Computed values

[r2SCAN] Mn₃RhH (P6₃/mmc): formation energy = -0.24 eV atom⁻¹
[HSEsol] vacancy-ordered double perovskite rubidium hexaiodopalladate(IV): formation energy = -0.86 eV atom⁻¹
[r²SCAN+rVV10] CsCuS (P63/mmc): formation energy = -0.82 eV atom⁻¹
[r2SCAN] RbZn₂PS (I4mm): formation energy = -0.77 eV atom⁻¹
[r²SCAN+U] Ba₂YCrO₆ (Fm3̄m): formation energy = -2.93 eV atom⁻¹
[r2SCAN] ReOs₉ (R3m): formation energy = 0.01 eV atom⁻¹
[r²SCAN+rVV10] Tl2Hg3S4 (C2/c): formation energy = -0.29 eV atom⁻¹
[r2SCAN] Tm2CO (I41/amd): formation energy = -2.08 eV atom⁻¹
[r²SCAN+D4] (C₄H₈O₂)(C₂I₂) (C2/m): formation energy = -0.04 eV atom⁻¹
[r²SCAN+rVV10] Ba₃HgSn₂ (Pmn2₁): formation energy = -0.69 eV atom⁻¹
[r2SCAN] Pt₂AuGa₄Al₂ (P3̄m1): formation energy = -0.62 eV atom⁻¹
[r²SCAN+rVV10] EuB₂O₃F₂ (P6₃cm): formation energy = -3.19 eV atom⁻¹